First-principles data

Th2Pd3Ge4 [Cmcm] was studied in PBEsol, Reuss's bound at 300 K, where its Reuss bulk modulus at 300 K by PBEsol equals 126.5 GPa.
Within r²SCAN, LaPt$_2$Be$_2$C [I4/mmm, No. 139] is found to have a volume of 14.8 Å³/atom.